Computed values

Task: estimate the ωB97X-D3(BJ) result for the gas-phase protonolysis TS for In(CH3)2(OH) + H2O → In(CH3)(OH)2 + CH4 (singlet PES).
Answer: d(H–C) of the forming bond 1.42 Å and MBO of the forming H–C bond 0.47

Q: What does ωB97X-D3(BJ) give for the gas-phase protolysis MoHCp(CO)3 + HCOOH → MoH(HCOO)(CO)3 + CpH?
A: The new H–C bond length in the second product is 1.11 Å and the Mayer bond order (MBO) of the newly formed H–C bond in the second product is 0.92.

Q: What does ωB97X-D3(BJ) give for the prereaction complex for gas-phase formation of Al(OH)3 and C2H6 from Al(C2H5)(OH)2 and H2O by protonolysis (spin-zero state)?
A: The separation of the hydrogen and carbon atoms between which the reaction forms a bond is 3.83 Å and the H-C Mayer bond order (bond formed by the reaction) is 0.00.

Q: What does ωB97X-D3(BJ) give for the transition state of the gas-phase protolysis Rh(EtCp)(CO)2 + N2H4 → Rh(NH2NH)(CO)2 + EtCpH (singlet path; EtCpH: 1-ethylcyclopentadiene)?
A: The d(H–C) of the forming bond is 1.20 Å and the MBO of the forming H–C bond is 0.71.

Task: estimate the ωB97X-D3(BJ) result for the transition state of the gas-phase protolysis Al(CH3)2Cl + PH3 → Al(CH3)(PH2)Cl + CH4 (singlet path).
Answer: d(H–C) of the forming bond 1.53 Å and MBO of the forming H–C bond 0.28